Simulation summary

* H2O adsorbed on TiN(111), with a full layer of O in the places of the next N, coverage 1.08 per nm², intact: r2SCAN+rVV10 (remark: an idealized termination) d$_{min}$(O_ads-Ti_surf) 2.30 Å, largest adsorption-induced change in O-H bond length 0.005 Å